DFT results

formula  system  theory  remark  interaction energy ΔE_int at 3 Å [eV]  interaction energy ΔE_int at 3.25 Å [eV]
Kr + Os system (two neutral atoms in free space)  lowest potential curve found, separated-atom asymptote set to zero  scalar-relativistic PBE0  not checked against measurements; lacks spin-orbit coupling, which matters here  0.159  0.084